First-principles data

* H4MnO2Br2 (space group C2/m), neutral H vacancy, 36-atom cell: DD-RSH-CAM (remark: not the ground state) computed E_LUMO − E_HOMO 3.893 eV, total magnetic moment per cell 19 μB, largest single-site spin moment (m_max) 4.474 μB
* La2Zn2AsSbO2 (space group P4mm, no. 99), Ga at the Zn position, 12.5% Ga doping: hybrid DFT (HSE06) computed E_LUMO − E_HOMO 0.000 eV
* FrAsSe3 (space group P21), neutral Se-on-As antisite, 30-atom cell: hybrid DFT (HSE06) computed E_LUMO − E_HOMO 0.988 eV, total magnetic moment per cell 1 μB, largest single-site spin moment (m_max) 0.232 μB
* ZrMoN2 (space group P31m, no. 157): DFT (PBEsol) computed E_LUMO − E_HOMO 0.048 eV